rev-vdW-DF2 predicts that Ru/anatase TiO2(101) (single adatom, bare surface) (remark: the same calculation in r2SCAN+rVV10 missed its lab check on metal adatoms; it lies within the top layers, so is no ordinary adatom) has an adsorption energy relative to the free atom (negative = bound) of -3.745 eV.
RPBE predicts that a single Ta adatom on Cu(111) under 1.5% of biaxial compression (remark: the same calculation in r2SCAN+rVV10 missed its lab check on metal adatoms) has an adsorption energy relative to the free atom (negative = bound) of -3.276 eV.
rev-vdW-DF2 predicts that Mg/TiN(111) (single adatom, 1 ML NH adsorbed at next-layer N sites) (remark: the same calculation in r2SCAN+rVV10 missed its lab check on metal adatoms; an idealized termination) has an adsorption energy relative to the free atom (negative = bound) of -1.365 eV.
r²SCAN+rVV10 predicts that a single V adatom on W(100) (remark: this method missed its lab check on metal adatoms; the program warned about an electronic state; the slab's magnetism may be an artefact) has an adsorption energy relative to the free atom (negative = bound) of -5.070 eV.